Calculated properties

1. TlAg4Sc5 (P4/mmm, no. 123): r²SCAN bulk modulus 85 GPa
2. Al3CoNi2 (P4/mmm, no. 123): MACE-MPA-0 (machine-learned potential) bulk modulus 176 GPa
3. Au2Mo2O7 (P-1): GGA-PBEsol bulk modulus 32 GPa
4. La2Mg2Sb2As (I4/mmm, no. 139): HSE bulk modulus 54 GPa
5. Cu2Pt2Co (P-3m1, no. 164): MACE-MPA-0 (machine-learned potential) bulk modulus 195 GPa
6. Bi3CuCo (P63mc, no. 186): MACE-MPA-0 (machine-learned potential) bulk modulus 62 GPa
7. PdNi5 (P-62m): EAM (force field) bulk modulus 154 GPa
8. AuLiF2 (R-3m, no. 166): GGA-PBEsol bulk modulus 69 GPa
9. GaPd2 (I4/mcm, no. 140): PET-MAD-S 1.6 (machine-learned potential) bulk modulus 137 GPa
10. LiCo2Si (Fm-3m, no. 225), on the lattice of Co2FeSi: r²SCAN bulk modulus 118 GPa
11. MgAg2SiS4 (Pmn21, no. 31): PET-OMAD-S (machine-learned potential) bulk modulus 61 GPa
12. LiVRuSi (F-43m): r²SCAN bulk modulus 190 GPa